* Mn4Se3S (space group P-6m2): r2SCAN+rVV10 D_calc 5.41 g/cm³, energy above the lowest-energy combination of other phases 9 meV atom⁻¹, cohesive energy of the solid 4.09 eV atom⁻¹
* InS (space group C2/m): rev-vdW-DF2 E_form -0.5 eV atom⁻¹ [observed: InS (Pnnm): formation enthalpy = -138.1 kJ/mol (298.15 K)]
* RbAuO2 (space group Cmcm): HSE06 theoretical VBM–CBM gap 3.3 eV
* CuFeSe2 (space group I-42d): HSE06 theoretical smallest direct band-gap energy Eg,dir 1.51 eV
* Cu3GaSe4 (space group P-4m2): PBEsol E_form -0.3 eV atom⁻¹
* NaCaBO3 (space group P-62m): r2SCAN magnetic moment per atom 0.0 μB per atom
* RbAgF3 (space group I4/mcm): anisotropic Eliashberg theory in PBEsol superconducting transition temperature from anisotropic Eliashberg theory 0.6 K
* Li6Cu8Cd15 (space group R-3m), wavelength: 633, thickness: 10: r2SCAN CIELAB a* − b* -14
* K2Pb2Si2O7 (space group P-3m1): at 0 K, the Pockels tensor largest clamped electro-optic coefficient 0.00 pm/V, highest ratio of constant-strain n³r to relative permittivity along the field 0.00 pm/V, clamped Pockels figure of merit n³r maximised over direction 0.0 pm/V
* KClF2 (space group P4/mmm): HSE06 mean atomic volume 20 Å³ per atom
* Sc2HfN (space group P63/mmc): r2SCAN E_form -1.0 eV atom⁻¹
* CaBiO3 (space group R3): r2SCAN+rVV10 me* 0.70 mₑ
* PdPt4Cd4 (space group I4/mmm): a learned potential, at 300 K with vibrations, on a structure that the potential relaxed and DFT didn't MLIP atomic volume at 300 K with phonon contributions 16.53 Å³ per atom
* alpha-Zr2N2S, gap: own, wavelength: 589, thickness: 500: r2SCAN with independent particles and r2SCAN's gap, where absorption reaches 1 per μm (remark: by direct transitions alone, 1.40 eV above the indirect gap) photon energy at which the absorption coefficient reaches 1 μm⁻¹ 2.30 eV
* AlB2-type LuB2: r2SCAN E_form -0.8 eV atom⁻¹
* Cs2Au3 (space group Immm): r2SCAN+rVV10 E_form -0.3 eV atom⁻¹
* Ba2TaSbO6 (space group R3): r2SCAN D_calc 6.93 g/cm³, cohesive energy of the solid 5.87 eV atom⁻¹
* delafossite CuAlO2 (space group R-3m): r2SCAN, under hydrostatic pressure bulk modulus K under hydrostatic loading 181 GPa
* La2PtH4 (space group I4/mmm): r2SCAN mean atomic volume 14 Å³ per atom
* β-brass (CuZn) (space group Pm-3m): r2SCAN bulk modulus B 136 GPa [observed: bulk modulus = 116.2 GPa (298 K, adiabatic)]
* NbFeIr2 (space group P4/mmm): r2SCAN square root of the Fermi-surface average of v_F² 4.61 10⁵ m/s
* Li4MgSeS2 (space group R3m), temperature: 300, bands: hse06, carriers: holes, doping: 19: strained cells' levels (r2SCAN, without spin-orbit coupling) valence-band deformation potential 2.9 eV
* TmCd3 (space group Cmcm): PBEsol isochoric thermal pressure coefficient γV at 300 K calculated with PBEsol 3.55 MPa/K
* K4Ge3Te6 (space group C2): at 0 K, r2SCAN largest clamped electro-optic coefficient 12.11 pm/V, clamped Pockels figure of merit n³r maximised over direction 248.2 pm/V, highest ratio of constant-strain n³r to relative permittivity along the field 12.08 pm/V
* SrPdF4 (space group I4/mcm): r2SCAN mean atomic volume 15 Å³ per atom
* ScIn3Cl6 (space group P21/c), no spin: r2SCAN+rVV10 E_form -1.6 eV atom⁻¹
* WMoN4 (space group P-6m2): r2SCAN magnetic moment per atom 0.0 μB per atom
* CsGaH4 (space group R3m): HSE06 theoretical VBM–CBM gap 6.0 eV
* ScAlSe3 (space group Pm): r2SCAN+rVV10 (remark: without LO-TO splitting) top zone-centre optical mode 409 cm-1
* HBO2 (space group R3), gap: G0W0: the Bethe-Salpeter equation (on r2SCAN's bands) lowest singlet exciton binding energy from the Bethe–Salpeter equation 1.030 eV, energy of the first bright exciton relative to the lowest singlet exciton 0.000 meV, offset above S1 of the lowest singlet exciton that is not optically dark 0.000 meV, total oscillator strength of the first bright excitonic transition 1.22 per nm³, oscillator strength f of the lowest-energy bright exciton, maximized over light polarization 3.7 per nm³, exciton singlet–triplet splitting 118.0 meV
* SbTeI (space group C2/m): an independent-particle absorption spectrum (r2SCAN+D4, shifted to HSE06's gap) independent-particle electronic dielectric constant 11.31, static birefringence Δn (IPA) 0.617, long-wavelength refractive index (IPA) 3.36, theoretical offset of the absorption edge above Eg 0.49 eV
* Hf3CdB4 (space group P-6m2): r2SCAN E_form -0.8 eV atom⁻¹